Computed values

We ran r²SCAN, from the optical spectrum on CaAcZn₂ in #225 and found that its free-carrier plasma frequency ωp is 4.69 eV.

We ran r²SCAN+rVV10, from the optical spectrum on orthorhombic NiGe in #62 and found that its free-carrier plasma frequency ωp is 5.20 eV.

We ran r²SCAN, from the optical spectrum on LaPd₅ in #191 and found that its free-carrier plasma frequency ωp is 4.00 eV.

When MgPt₇ in #225 is calculated with r²SCAN, from the optical spectrum, the free-carrier plasma frequency ωp is 7.00 eV.

When FeSn2 in P6222 (wavelength: 555, thickness: 200) is calculated with r²SCAN, from the optical spectrum, the free-carrier plasma frequency ωp is 4.04 eV.

When YUB₈ in #65 is calculated with r²SCAN, from the optical spectrum, the free-carrier plasma frequency ωp is 2.07 eV.

When Pu2Si3 in Cmcm is calculated with r²SCAN, from the optical spectrum, the free-carrier plasma frequency ωp is 1.52 eV.

We ran r²SCAN+rVV10, from the optical spectrum on Hf₃AlC₂ MAX phase and found that its free-carrier plasma frequency ωp is 3.71 eV.

We ran r²SCAN, from the optical spectrum on Ba₃Ti₃O₈ in #12 and found that its free-carrier plasma frequency ωp is 1.83 eV.

When Sc3SiN2 in P63/mmc is calculated with r²SCAN, from the optical spectrum, the free-carrier plasma frequency ωp is 3.60 eV.

We ran r²SCAN+rVV10, from the optical spectrum on Ti₄Fe in #87 and found that its free-carrier plasma frequency ωp is 3.53 eV.

When RuCu₂Zn₅ in #139 is calculated with r²SCAN, from the optical spectrum, the free-carrier plasma frequency ωp is 5.12 eV.

We ran r²SCAN, from the optical spectrum on GaTa4Te4Se4 in F-43m and found that its free-carrier plasma frequency ωp is 0.53 eV.

We ran PBEsol, from the optical spectrum on Ca5GeSi2 in I4/mcm (wavelength: 555, thickness: 200) and found that its free-carrier plasma frequency ωp is 1.18 eV.

When BaMg₅Au₃ in #63 is calculated with r²SCAN, from the optical spectrum, the free-carrier plasma frequency ωp is 4.41 eV.

We ran PBEsol, from the optical spectrum on half-Heusler MgAuSn (wavelength: 633, thickness: 10) and found that its free-carrier plasma frequency ωp is 6.63 eV.

When LiY₆Ni₂ in #71 is calculated with r²SCAN, from the optical spectrum, the free-carrier plasma frequency ωp is 1.63 eV.

We ran r²SCAN, from the optical spectrum on Sc₅Hf₅Ge₆ in #38 and found that its free-carrier plasma frequency ωp is 1.90 eV.

We ran r²SCAN, from the optical spectrum on PrPdSb in P63/mmc and found that its free-carrier plasma frequency ωp is 1.87 eV.

When TiCu3 in Pmmn is calculated with r²SCAN, from the optical spectrum, the free-carrier plasma frequency ωp is 3.82 eV.

When CaBi2 in C2/m is calculated with r²SCAN+rVV10, from the optical spectrum, the free-carrier plasma frequency ωp is 4.64 eV.

When CrB-type ZrAl in #63 is calculated with r²SCAN, from the optical spectrum, the free-carrier plasma frequency ωp is 4.47 eV.

When L21 ScPd₂In is calculated with r²SCAN, from the optical spectrum, the free-carrier plasma frequency ωp is 5.90 eV.

When YGe₃ in #63 (wavelength: 633, thickness: 10) is calculated with PBEsol, from the optical spectrum, the free-carrier plasma frequency ωp is 5.22 eV.

When Ca6Al2O in C2/m is calculated with r²SCAN, from the optical spectrum, the free-carrier plasma frequency ωp is 2.62 eV.

When Tm₆Ni₂Sn in #71 (wavelength: 430, thickness: 10) is calculated with r²SCAN, from the optical spectrum, the free-carrier plasma frequency ωp is 1.59 eV.

When TiCoGa₅ in #123 is calculated with r²SCAN, from the optical spectrum, the free-carrier plasma frequency ωp is 4.77 eV.

When Ca9Mg4Ni in P63/mmc is calculated with r²SCAN, from the optical spectrum, the free-carrier plasma frequency ωp is 2.59 eV.

When Y₂GeAs in #63 is calculated with r²SCAN+rVV10, from the optical spectrum, the free-carrier plasma frequency ωp is 2.80 eV.

When Ti₂TlC MAX phase is calculated with r²SCAN, from the optical spectrum, the free-carrier plasma frequency ωp is 3.58 eV.

We ran r²SCAN, from the optical spectrum on Mg₂ZrIn₄ in #139 and found that its free-carrier plasma frequency ωp is 4.98 eV.

When ScCrC₂ in #59 is calculated with r²SCAN, from the optical spectrum, the free-carrier plasma frequency ωp is 2.34 eV.